DFT results

LAK on r²SCAN geometries gives a Ga atom (bonded to 3 O and 1 H; to 4 O without the defect; 1.76 Å from the defect) at an O vacancy holding one H (charge +1; as H on metal; the missing O was bonded to 1 In and 2 Ga; nearest metals Ga at 1.9 Å, Ga at 1.9 Å, In at 2.4 Å, In at 3.4 Å and Ga at 3.5 Å) in amorphous In-Ga-O with In:Ga = 1:1 (remark: such values missed their lab check; a learned potential made the glass) a ⁷¹Ga NMR quadrupolar coupling parameter C_Q of 29.7 MHz. HSE06 on r²SCAN geometries predicts that a Ga atom (neighbours O at 1.84, 1.84 and 1.85 Å; H at 1.67 Å; nearest metal Zn at 3.04 Å; 1.67 Å from the defect) at an O vacancy holding one H (charge +1; as H on metal; the missing O was bonded to 1 Ga and 2 Zn; nearest metals Ga at 1.7 Å, Zn at 1.9 Å, Zn at 2.1 Å, Ga at 3.2 Å and Zn at 3.2 Å) in amorphous Ga-Zn-O with Ga:Zn = 1:5 (remark: such values missed their lab check; a learned potential made the glass) has a ⁷¹Ga NMR quadrupolar coupling parameter C_Q of 7.6 MHz and a quadrupole asymmetry parameter η of 0.48. LAK on r²SCAN geometries gives a Ga atom (bonded to 4 O; 2.90 Å from the defect) at an O vacancy holding two H (charge 0; as two H on metals; the missing O was bonded to 3 Ga; nearest metals Ga at 1.9 Å, Ga at 2.3 Å, Ga at 2.4 Å, Ga at 2.9 Å and Ga at 3.0 Å) in amorphous In-Ga-O with In:Ga = 1:2 (remark: such values missed their lab check; a learned potential made the glass) a ⁷¹Ga NMR quadrupolar coupling parameter C_Q of 20.6 MHz. HSE06 on r²SCAN geometries gives a Ga atom (bonded to 4 O; to 5 O without the defect; 2.05 Å from the defect) at an O vacancy (charge +2; the missing O was bonded to 3 Ga; nearest metals Ga at 1.8 Å, Ga at 2.0 Å, Ga at 2.3 Å, Ga at 2.5 Å and Ga at 3.2 Å) in amorphous In-Ga-O with In:Ga = 1:5 (remark: such values missed their lab check; a learned potential made the glass; includes a lasting rearrangement of the glass; the sign means little, as η is near 1) a ⁷¹Ga NMR quadrupolar coupling parameter C_Q of -22.9 MHz. DFT (r2SCAN) gives a Ga atom (bonded to 4 O; 3.97 Å from the defect) at an O vacancy holding one H (charge -1; as H on metal; the missing O was bonded to 2 Ga and 1 Zn; nearest metals Ga at 1.9 Å, Zn at 2.1 Å, Ga at 2.6 Å, Zn at 3.0 Å and Zn at 3.1 Å) in amorphous Ga-Zn oxide (Ga:Zn = 1:1) (remark: such values missed their lab check; a learned potential made the glass; metals trap two of the electrons) a ⁷¹Ga NMR quadrupolar coupling parameter C_Q of 6.8 MHz and a quadrupole asymmetry parameter η of 0.60. LAK on r²SCAN geometries gives a Ga atom (bonded to 5 O; 3.52 Å from the defect) at interstitial H (charge -1; as H on metal; nearest metals Zn at 1.7 Å, Ga at 1.7 Å, Ga at 2.6 Å, Ga at 2.6 Å and Ga at 3.3 Å) in amorphous Ga-Zn-O with Ga:Zn = 5:1 (remark: such values missed their lab check; a learned potential made the glass; usually not the lowest form at this charge; the sign means little, as η is near 1) a ⁷¹Ga NMR quadrupolar coupling parameter C_Q of 5.5 MHz. LAK on r²SCAN geometries gives a Ga atom (bonded to 4 O; 3.98 Å from the defect) at an O vacancy holding one H (charge +1; as H on metal; the missing O was bonded to 1 In, 1 Ga and 1 Zn; nearest metals Ga at 1.8 Å, In at 2.1 Å, Zn at 2.3 Å, Ga at 3.1 Å and In at 3.7 Å) in amorphous In-Ga-Zn oxide (In:Ga:Zn = 3:2:1) (remark: such values missed their lab check; a learned potential made the glass) a ⁷¹Ga NMR quadrupolar coupling parameter C_Q of -17.9 MHz. LAK on r²SCAN geometries gives a Ga atom (with a share of the trapped electrons; neighbours O at 1.89, 1.96 and 1.97 Å; nearest metal Zn at 2.41 Å; 5.71 Å from the defect) at interstitial H (charge -1; as a hydroxyl; nearest metals Zn at 2.2 Å, Zn at 2.4 Å, Zn at 2.4 Å, Zn at 2.5 Å and Zn at 2.6 Å) in amorphous Ga-Zn-O with Ga:Zn = 1:2 (remark: such values missed their lab check; a learned potential made the glass; metals trap two of the electrons, and in HSE06 such forms are almost never as stable as charge +1; includes a lasting rearrangement of the glass) a ⁷¹Ga NMR quadrupolar coupling parameter C_Q of -30.4 MHz and a quadrupole asymmetry parameter η of 0.49. LAK on r²SCAN geometries gives a Ga atom (bonded to 5 O; 2.77 Å from the defect) at interstitial H (charge -1; as a hydroxyl; nearest metals Ga at 2.5 Å, Zn at 2.7 Å, Ga at 2.8 Å, Zn at 2.9 Å and In at 2.9 Å) in amorphous In-Ga-Zn oxide (In:Ga:Zn = 1:3:6) (remark: such values missed their lab check; a learned potential made the glass; metals trap two of the electrons, and in HSE06 such forms are almost never as stable as charge +1; includes a lasting rearrangement of the glass) a ⁷¹Ga NMR quadrupolar coupling parameter C_Q of 24.4 MHz. LAK on r²SCAN geometries gives a Ga atom (with a share of the trapped electrons; neighbours O at 1.87, 1.93 and 1.93 Å; nearest metal Zn at 2.58 Å; 1.62 Å from the defect) at an O vacancy (charge 0; the missing O was bonded to 1 Ga and 2 Zn; nearest metals Zn at 1.6 Å, Ga at 1.6 Å, Zn at 2.1 Å, Zn at 3.3 Å and Ga at 3.3 Å) in amorphous phase of In-Ga-Zn-O with 1:1:2 cation stoichiometry (remark: such values missed their lab check; a learned potential made the glass; includes a lasting rearrangement of the glass) a ⁷¹Ga NMR quadrupolar coupling parameter C_Q of -21.5 MHz and a quadrupole asymmetry parameter η of 0.22. HSE06 on r²SCAN geometries gives a Ga atom (bonded to 4 O; to 5 O without the defect; 2.07 Å from the defect) at an O vacancy with one H 4.3 Å away (charge +1; as H on metal; the missing O was bonded to 3 Ga and 1 Zn; the metals nearest to the vacant site are Ga at 2.1 Å, Zn at 2.2 Å, Ga at 2.4 Å, Ga at 2.5 Å and Ga at 3.1 Å) in amorphous InGaZnO4 of low density (5.53 g/cm³) (remark: such values missed their lab check; a learned potential made the glass; the structure isn't a minimum in HSE06) a ⁷¹Ga NMR quadrupolar coupling parameter C_Q of -11.8 MHz. LAK on r²SCAN geometries gives a Ga atom (bonded to 4 O; 3.43 Å from the defect) at an O vacancy (charge 0; the missing O was bonded to 2 Ga and 2 Zn; nearest metals Ga at 1.6 Å, Ga at 1.8 Å, Zn at 2.5 Å, Zn at 2.6 Å and Zn at 2.8 Å) in amorphous Ga-Zn-O with Ga:Zn = 2:1 (remark: such values missed their lab check; a learned potential made the glass) a ⁷¹Ga NMR quadrupolar coupling parameter C_Q of 10.5 MHz. DFT (r2SCAN) predicts that a Ga atom (bonded to 5 O; 2.33 Å from the defect) at interstitial H (charge -1; as a hydroxyl; nearest metals Zn at 2.3 Å, Ga at 2.3 Å, In at 2.5 Å, Ga at 2.8 Å and Ga at 3.0 Å) in amorphous phase of In-Ga-Zn-O with 1:4:1 cation stoichiometry (remark: such values missed their lab check; a learned potential made the glass; metals trap two of the electrons, and in HSE06 such forms are almost never as stable as charge +1) has a ⁷¹Ga NMR quadrupolar coupling parameter C_Q of 22.8 MHz and a quadrupole asymmetry parameter η of 0.29. DFT (r2SCAN) predicts that a Ga atom (bonded to 4 O at 1.82 to 1.96 Å) in amorphous-phase Ga2O3 (defect-free, quenched sample 7) (remark: such values missed their lab check; a learned potential made the glass; the sign means little, as η is near 1) has a ⁷¹Ga NMR quadrupolar coupling parameter C_Q of 26.0 MHz and a quadrupole asymmetry parameter η of 0.97. DFT (r2SCAN) gives a Ga atom (bonded to 4 O; 3.81 Å from the defect) at interstitial H (charge -1; as a hydroxyl; nearest metals Zn at 2.4 Å, In at 2.7 Å, In at 3.1 Å, Ga at 3.1 Å and Ga at 3.2 Å) in amorphous In-Ga-Zn oxide (In:Ga:Zn = 4:1:1) (remark: such values missed their lab check; a learned potential made the glass; it may ionize in a larger cell; metals trap two of the electrons, and in HSE06 such forms are almost never as stable as charge +1; includes a lasting rearrangement of the glass) a ⁷¹Ga NMR quadrupolar coupling parameter C_Q of 17.8 MHz and a quadrupole asymmetry parameter η of 0.67. DFT (r2SCAN) gives a Ga atom (bonded to 5 O at 1.86 to 2.18 Å) in amorphous In-Ga-O with In:Ga = 2:1 (defect-free, quenched sample 3) (remark: such values missed their lab check; a learned potential made the glass) a ⁷¹Ga NMR quadrupolar coupling parameter C_Q of 15.4 MHz and a quadrupole asymmetry parameter η of 0.29. HSE06 on r²SCAN geometries predicts that a Ga atom (bonded to 4 O; 3.54 Å from the defect) at an O vacancy holding two H (charge +2; as one H on metal and a hydroxyl; the missing O was bonded to 4 In; nearest metals In at 2.1 Å, In at 2.3 Å, In at 2.3 Å, In at 2.6 Å and Ga at 3.5 Å) in amorphous phase of In-Ga-Zn-O with 3:1:2 cation stoichiometry (remark: such values missed their lab check; a learned potential made the glass) has a ⁷¹Ga NMR quadrupolar coupling parameter C_Q of 24.8 MHz. DFT (r2SCAN) predicts that a Ga atom (bonded to 4 O; 3.65 Å from the defect) at an O vacancy (charge +2; the missing O was bonded to 2 In and 1 Ga; nearest metals Ga at 2.0 Å, In at 2.4 Å, In at 2.4 Å, Zn at 3.1 Å and Ga at 3.3 Å) in amorphous phase of In-Ga-Zn-O with 2:1:2 cation stoichiometry (remark: such values missed their lab check; a learned potential made the glass; the sign means little, as η is near 1) has a ⁷¹Ga NMR quadrupolar coupling parameter C_Q of 7.4 MHz and a quadrupole asymmetry parameter η of 0.94. LAK on r²SCAN geometries gives a Ga atom (neighbours O at 1.84, 1.85 and 1.86 Å; H at 1.56 Å; nearest metal Ga at 3.13 Å; 1.56 Å from the defect) at an O vacancy holding two H (charge 0; as two H on metals; the missing O was bonded to 1 In and 2 Ga; nearest metals Ga at 2.0 Å, In at 2.1 Å, Ga at 2.5 Å, In at 3.0 Å and Ga at 3.4 Å) in amorphous phase of In-Ga-Zn-O with 2:3:1 cation stoichiometry (remark: such values missed their lab check; a learned potential made the glass) a ⁷¹Ga NMR quadrupolar coupling parameter C_Q of 17.0 MHz and a quadrupole asymmetry parameter η of 0.87. DFT (r2SCAN) gives a Ga atom (bonded to 5 O; 2.54 Å from the defect) at interstitial H (charge -1; as a hydroxyl; nearest metals In at 2.4 Å, Ga at 2.5 Å, In at 2.8 Å, In at 2.8 Å and In at 3.2 Å) in amorphous phase of In-Ga-Zn-O with 2:1:1 cation stoichiometry (remark: such values missed their lab check; a learned potential made the glass; it may ionize in a larger cell; metals trap two of the electrons, and in HSE06 such forms are almost never as stable as charge +1; includes a lasting rearrangement of the glass) a ⁷¹Ga NMR quadrupolar coupling parameter C_Q of -22.0 MHz and a quadrupole asymmetry parameter η of 0.44. HSE06 on r²SCAN geometries gives a Ga atom (bonded to 4 O; 3.56 Å from the defect) at interstitial H (charge -1; as H on metal; nearest metals Ga at 1.6 Å, In at 2.4 Å, In at 3.1 Å, In at 3.3 Å and Ga at 3.6 Å) in amorphous In-Ga oxide (In:Ga = 3:1) (remark: such values missed their lab check; a learned potential made the glass; usually not the lowest form at this charge; includes a lasting rearrangement of the glass) a ⁷¹Ga NMR quadrupolar coupling parameter C_Q of -15.7 MHz. LAK on r²SCAN geometries predicts that a Ga atom (bonded to 4 O; to 5 O without the defect; 2.42 Å from the defect) at an O vacancy (charge +2; the missing O was bonded to 1 In, 2 Ga and 1 Zn; nearest metals In at 2.1 Å, Zn at 2.3 Å, Ga at 2.4 Å, Ga at 2.4 Å and In at 2.8 Å) in amorphous phase of In-Ga-Zn-O with 1:3:2 cation stoichiometry (remark: such values missed their lab check; a learned potential made the glass) has a ⁷¹Ga NMR quadrupolar coupling parameter C_Q of -11.3 MHz.